We ran ωB97X-D3(BJ) on the gas-phase formation of AlH₃ and BH₂CH₂CH₃ from AlH₂(C₂H₅) and BH₃ via ligand exchange and found that its length of the newly formed Al–H bond in the first product is 1.59 angstrom, its MBO(Al–H) for the new bond in the first product is 0.95, its Hirshfeld partial charge on the Al atom of the first product is 0.49 e, its distance between the newly bonded B and C atoms in the second product is 1.56 angstrom, its BO_Mayer(B–C) of the new bond in product 2 is 1.10 and its Hirshfeld partial charge q(B) in the second product is 0.17 e.